Crystal & Symmetry & System & Theory & Remark & Result \\
\hline
trigonal MgZn₂S₃ & P3m1, trigonal & keeping the MgCd₂S₃ lattice & DFT-HSE06 & - & mean distance to the nearest neighbour 2.488 Å; mean distance from the Zn site to its 4 nearest neighbours 2.499 Å \\
Ga3AlAs2Sb2 & R3m & +2% uniaxial strain along [1-100], other dimensions held & DFT-PBEsol & - & mean distance to the nearest neighbour 2.530 Å; shortest distance from Ga to its first shell of neighbours 2.468 Å; longest distance from Ga to its first shell of neighbours 2.662 Å \\
orthorhombic zirconium germanate (ZrGeO₄) & Cmmm, orthorhombic & +1.5% biaxial (001) strain at constant perpendicular cell length & DFT-HSE06 & - & mean distance to the nearest neighbour 1.955 Å; shortest distance from O to its first shell of neighbours 1.913 Å; longest distance from O to its first shell of neighbours 2.154 Å \\
Ga5AlN2P4 & P3m1 & on the lattice of Ga5AlN2As4 & DFT-r2SCAN & - & mean distance to the nearest neighbour 2.216 Å; mean distance from the P site to its 4 nearest neighbours 2.370 Å \\
trigonal Hf₂Ta₂CN₃ & P3m1, trigonal & keeping the Hf₂Zr₂CN₃ lattice & DFT-r2SCAN & - & mean distance to the nearest neighbour 2.260 Å; mean distance from the Ta site to its 6 nearest neighbours 2.277 Å \\
tetragonal NaBaAgGeSe₄ & I4̄, tetragonal & keeping the NaBaAgSnSe₄ lattice & DFT-r2SCAN & - & mean distance to the nearest neighbour 2.628 Å; mean distance from the Ge site to its 4 nearest neighbours 2.381 Å \\
SrGa3Si & I4mm & - & DFT-r2SCAN & doubtful: two programs disagree under PBEsol & mean distance to the nearest neighbour 2.696 Å; lattice constant c 10.03 Å \\
Sr2Ca2Mg2AsP3 & Cm & +0.75% shear strain between [001] and [010] & DFT-HSE06 & - & mean distance to the nearest neighbour 2.761 Å; shortest distance from Sr to its first shell of neighbours 3.107 Å; longest distance from Sr to its first shell of neighbours 3.241 Å \\
monoclinic RbCdClBr₂ & P2₁/m, monoclinic & +1.5% biaxial (001) strain at constant perpendicular cell length & DFT-r2SCAN & - & mean distance to the nearest neighbour 2.764 Å; shortest distance from Br to its first shell of neighbours 2.772 Å; longest distance from Br to its first shell of neighbours 2.957 Å \\
orthorhombic Al₄As₃Bi & Amm2, orthorhombic & keeping the Ga₄As₃Bi lattice & DFT-PBEsol & - & mean distance to the nearest neighbour 2.492 Å; mean distance from the Al site to its 4 nearest neighbours 2.528 Å \\
tetragonal Zr₃W₂ & I4/mmm, tetragonal & keeping the Ta₃W₂ lattice & DFT-r2SCAN & - & mean distance to the nearest neighbour 2.756 Å; mean distance from the Zr site to its first shell of neighbours 2.966 Å \\
delafossite PtCoO₂ & - & sheared by +3% between the [11̄00] and [112̄0] axes & DFT-r2SCAN & - & mean distance to the nearest neighbour 1.915 Å; shortest distance from O to its first shell of neighbours 1.886 Å; longest distance from O to its first shell of neighbours 2.000 Å \\
monoclinic CoAsO₄ & C2/m, monoclinic & +2.4% biaxial (100) strain at constant perpendicular cell length & r2SCAN+D3(BJ) & - & mean distance to the nearest neighbour 1.870 Å; shortest distance from As to its first shell of neighbours 1.825 Å; longest distance from As to its first shell of neighbours 1.915 Å \\
tetragonal TiRh₂Al₃ & P4/mmm, tetragonal & +1.5% biaxial (001) strain at constant perpendicular cell length & DFT-r2SCAN & - & mean distance to the nearest neighbour 2.633 Å; shortest distance from Ti to its first shell of neighbours 2.847 Å; longest distance from Ti to its first shell of neighbours 2.990 Å \\
Al4NP2Bi & Pmm2 & on the lattice of Ga4NP2Bi & DFT-r2SCAN & - & mean distance to the nearest neighbour 2.268 Å; mean distance from the Al site to its first shell of neighbours 2.227 Å \\
tetragonal Ba₂InO₃Br & P4/nmm, tetragonal & +2% biaxial (001) strain at constant perpendicular cell length & DFT-r2SCAN & - & mean distance to the nearest neighbour 2.452 Å; shortest distance from In to its first shell of neighbours 2.080 Å; longest distance from In to its first shell of neighbours 2.198 Å \\